Computed values

Nb2Ga (I4/mmm, no. 139)
functional: LDA
density of states within about 0.2 eV of the Fermi level: 0.964 states/eV per atom
mean Fermi velocity: 3.009 10⁵ m/s

NbVPd8 (Cmmm, no. 65)
functional: HSE06
density of states within about 0.2 eV of the Fermi level: 0.604 states/eV per atom